Task: estimate the ωB97M-V//r2SCAN+rVV10 result for the reaction [C2H3O2]* + HfCl4 → Cl* + [C2H3O2]HfCl3* at a full inhibitor layer of acetic acid (bound by AcOH + OH* → C2H3O2* + H2O; 5.4 per nm²) on a-Al2O3 with a surface OH coverage of 7.2 per nm² (in-plane cell area 1.11 nm²) (remark: not checked against measurements; one patch of a glass that a learned potential made; the reference layer relaxed to a lower form; the slab has a lower form).
Answer: energy of the transition state with respect to the separated reactants 0.03 eV, transition-state energy relative to the adsorbed state 2.07 eV and energy change of reaction from isolated reactants to adsorbed products 0.03 eV

Q: What does optB88-vdW//r2SCAN+rVV10 give for the reaction O-H* + Hf(MeCp)2Me2 → O-Hf(MeCp)2Me* + CH4 (Hf(MeCp)2Me2 = dimethylbis(methylcyclopentadienyl)hafnium) at a full inhibitor layer of (dimethylamino)trimethylsilane (bound by SiMe3(NMe2) + H* → SiC3H9* + C2H7N; 2.8 per nm²) on amorphous SiO2 with 4.1 OH per nm² (1.45 nm² cell) (remark: not checked against measurements; from a constrained structure, not a true saddle; one patch of a glass that a learned potential made; the slab has a lower form)?
A: The energy of the transition state with respect to the separated reactants is 1.49 eV, the transition-state energy relative to the adsorbed state is 2.37 eV and the ΔETS, inhibited minus uninhibited surface, each at its best site is 2.27 eV.

Q: What does optB88-vdW//r2SCAN+rVV10 give for the reaction HfCp(NMe2)3 → C11H22HfN3* + H* (by C-H scission; HfCp(NMe2)3 = (cyclopentadienyl)tris(dimethylamido)hafnium) at a full inhibitor layer of 1-hexyne (bound by BuCCH → C6H9* + ½ H2; 6.3 per nm²) on Ru (0001), bare (in-plane cell area 1.57 nm²) (remark: not checked against measurements; from a constrained structure, not a true saddle)?
A: The energy of the transition state with respect to the separated reactants is 7.92 eV, the transition-state energy relative to the adsorbed state is 8.73 eV and the ΔETS, inhibited minus uninhibited surface, each at its best site is 10.09 eV.

Task: estimate the rev-vdW-DF2 on r2SCAN+rVV10 geometries result for the reaction Sr-O + H2O → Sr-OH + H-O of one molecule with one Sr-O bond in vitreous SrTiO3 (lowest located in a site search for this bond type) (remark: barely checked against measurements; a learned potential made the glass; probably about 0.2 eV too low, to judge by coupled cluster on molecules; the search is unsure in glasses with a metal; the attacked bond doesn't fully break).
Answer: relative TS energy ΔETS (w.r.t. the gas-phase reactant and guest-free glass) -0.90 eV

Q: What does ωB97M-V//r2SCAN+rVV10 give for the reaction O-[C3H9Si]* + Hf(MeCp)2Me(OMe) → O-Hf(MeCp)2(OMe)* + [C3H9Si]Me (Hf(MeCp)2Me(OMe) = methoxo(methyl)bis(methylcyclopentadienyl)hafnium) at a full inhibitor layer of (dimethylamino)trimethylsilane (bound by SiMe3(NMe2) + H* → SiC3H9* + C2H7N; 2.5 per nm²), less one molecule per cell, on a-HfO2 with a surface OH coverage of 6.7 per nm² (in-plane cell area 1.19 nm²) (remark: not checked against measurements; an unconfirmed saddle; one patch of a glass that a learned potential made)?
A: The energy of the transition state with respect to the separated reactants is 1.74 eV and the transition-state energy relative to the adsorbed state is 3.09 eV.

Q: What does rev-vdW-DF2//r2SCAN+rVV10 give for the reaction MoO2(acac)2 → C10H13MoO6* + H* (by C-H scission; MoO2(acac)2 = bis(acetylacetonato)dioxomolybdenum) at a full inhibitor layer of acetylacetone (enol) (bound by Hacac → C5H7O2* + ½ H2; 3.3 per nm²), less one molecule per cell, on Mo (110), bare (in-plane cell area 1.54 nm²) (remark: not checked against measurements; the inhibitors move aside, over an unknown barrier)?
A: The energy of the transition state with respect to the separated reactants is -1.49 eV, the transition-state energy relative to the adsorbed state is 0.66 eV, the ΔETS, inhibited minus uninhibited surface, each at its best site is 4.34 eV and the energy change of reaction from isolated reactants to adsorbed products is -2.15 eV.

Q: What does optB88-vdW//r2SCAN+rVV10 give for the reaction [C2H3O2]* + Mo(MeCp)(CO)2(NO) → [C2H3O2]Mo(MeCp)(CO)(NO)* + CO (Mo(MeCp)(CO)2(NO) = dicarbonyl(methylcyclopentadienyl)(nitrosyl)molybdenum) at a full inhibitor layer of acetic acid (bound by AcOH + NH2* → C2H3O2* + NH3; 4.3 per nm²), less one molecule per cell, on amorphous Si3N4 film surface with NH2 and NH site densities of 4.3 and 4.3 nm⁻², respectively (in-plane cell area 1.16 nm²) (remark: not checked against measurements; its edge-sharing tetrahedra may be unusually reactive; one patch of a glass that a learned potential made; the slab has a lower form)?
A: The energy of the transition state with respect to the separated reactants is 0.58 eV, the transition-state energy relative to the adsorbed state is 1.58 eV, the energy change of reaction from isolated reactants to adsorbed products is 0.24 eV and the overall reaction energy, separated reactants to separated products is 0.61 eV.

Task: estimate the r2SCAN+rVV10 result for the reaction Ru(EtCp)2 → C14H17Ru* + H* (by C-H scission, on the surface's metal atoms; Ru(EtCp)2 = bis(ethylcyclopentadienyl)ruthenium) at a full inhibitor layer of hexanethiol (bound by HexSH → C6H13S* + ½ H2; 5.6 per nm²) on bare TiN(100) surface (in-plane cell area 1.78 nm²) (remark: not checked against measurements; from a constrained structure, not a true saddle).
Answer: energy of the transition state with respect to the separated reactants 6.55 eV and ΔETS, inhibited minus uninhibited surface, each at its best site 6.22 eV

Q: What does rev-vdW-DF2//r2SCAN+rVV10 give for the reaction MoO2Cl2 → MoO2Cl* + Cl* at a full inhibitor layer of 3-hexyne (bound by hexyne → C6H9* + ½ H2; 2.7 per nm²) on Cu (111), bare (in-plane cell area 1.48 nm²) (remark: not checked against measurements)?
A: The energy of the transition state with respect to the separated reactants is -0.79 eV, the ΔETS, inhibited minus uninhibited surface, each at its best site is -0.03 eV and the energy change of reaction from isolated reactants to adsorbed products is -0.78 eV.

Task: estimate the ωB97M-V//r2SCAN+rVV10 result for the reaction Hf(NMe2)4 → HfC8H24N4(H2)* (in which the surface's O-H bond parts, with what it took from the surface in brackets; Hf(NMe2)4 = tetrakis(dimethylamido)hafnium) at a full inhibitor layer of bis(dimethylamino)dimethylsilane (bound by SiMe2(NMe2)2 + H* → SiC4H12N* + C2H7N; 3.1 per nm²), less one molecule per cell, on a-Ta2O5 with a surface OH coverage of 4.7 per nm² (in-plane cell area 1.27 nm²) (remark: not checked against measurements; a lower path may exist; from a constrained structure, not a true saddle; one patch of a glass that a learned potential made; the slab has a lower form).
Answer: energy of the transition state with respect to the separated reactants -0.31 eV and transition-state energy relative to the adsorbed state 0.72 eV

Task: estimate the rev-vdW-DF2 on r2SCAN+rVV10 geometries result for the reaction Al-O + H2O → Al-OH + H-O of one molecule with one Al-O bond in vitreous MgAl2O4 (attack on Al bonded to 4 O, cleaving one typical 1.78 Å bond to O that links 3 Al, at 112° and 117° to that bond) (remark: barely checked against measurements; a learned potential made the glass; other bonds change too; probably about 0.2 eV too low, to judge by coupled cluster on molecules; the search is unsure in glasses with a metal; the attacked bond doesn't fully break; a higher saddle may lie on the way).
Answer: relative TS energy ΔETS (w.r.t. the gas-phase reactant and guest-free glass) 1.48 eV

Task: estimate the r2SCAN on r2SCAN+rVV10 geometries result for the reaction Si-O + H2 → Si-H + H-O of one molecule with one Si-O bond in amorphous SiO2 with one OH group to six Si (modelled as Si36O75H6) (at one 1.61 Å bond picked as typical, with the attacked Si bonded to 4 O, and the leaving O to 2 Si at an angle of 134° to the bond) (remark: barely checked against measurements; the glass is a bond-switching model; probably about 0.2 eV too low, to judge by coupled cluster on molecules).
Answer: relative TS energy ΔETS (w.r.t. the gas-phase reactant and guest-free glass) 2.73 eV and activation barrier ΔE‡ referenced to the molecule's most stable precursor state at the bond 2.74 eV

Q: What does rev-vdW-DF2//r2SCAN+rVV10 give for the reaction Ru(EtCp)(NC4H4) → C11H12NRu* + H* (by C-H scission; Ru(EtCp)(NC4H4) = (ethylcyclopentadienyl)(pyrrolyl)ruthenium) on Co (0001), bare (in-plane cell area 0.84 nm²) (remark: r2SCAN+rVV10 missed its lab check on barriers; a higher saddle may lie on the way; crowded by its periodic images)?
A: The energy of the transition state with respect to the separated reactants is -1.46 eV.

Task: estimate the r2SCAN+rVV10 result for the reaction [C5H4N]* + Mo(NtBu)2(NMe2)2 → NMe2* + [C5H4N]Mo(NtBu)2(NMe2)* (Mo(NtBu)2(NMe2)2 = bis(tert-butylimido)bis(dimethylamido)molybdenum) at a full inhibitor layer of pyridine (bound by pyridine → C5H4N* + ½ H2; 4.7 per nm²) on bare W(110) (1.48 nm² cell) (remark: not checked against measurements; from a constrained structure, not a true saddle).
Answer: energy of the transition state with respect to the separated reactants 4.43 eV and transition-state energy relative to the adsorbed state 5.17 eV

Task: estimate the r2SCAN+rVV10 result for the reaction Si-C + HF → Si-F + H-C of one molecule with one Si-C bond in non-crystalline SiOCN with 11 atom % H (represented by Si40O40N18C10H14) (at one 1.98 Å bond picked for a low transition state, with the attacked Si bonded to 2 O, 1 N and 1 C, and the leaving C to 2 H and 2 Si at angles of 97°, 109° and 140° to the bond) (remark: barely checked against measurements; the glass is a bond-switching model; probably about 0.2 eV too low, to judge by coupled cluster on molecules).
Answer: relative TS energy ΔETS (w.r.t. the gas-phase reactant and guest-free glass) 0.51 eV and activation barrier ΔE‡ referenced to the molecule's most stable precursor state at the bond 1.12 eV

Q: What does r2SCAN on r2SCAN+rVV10 geometries give for the reaction Si-O + NH3 → Si-NH2 + H-O of one molecule with one Si-O bond in organosilicate glass (SiCOH) with 25% of its bridges as Si-CH2-Si (Si32C16O48H32 model) (site selected as typical, Si–O distance 1.64 Å, first shell of 2 O and 2 C for the attacked Si and 2 Si for the leaving O, Si–O–Si = 131°) (remark: barely checked against measurements; the glass is a bond-switching model; probably about 0.2 eV too low, to judge by coupled cluster on molecules)?
A: The relative TS energy ΔETS (w.r.t. the gas-phase reactant and guest-free glass) is 2.26 eV and the activation barrier ΔE‡ referenced to the molecule's most stable precursor state at the bond is 2.32 eV.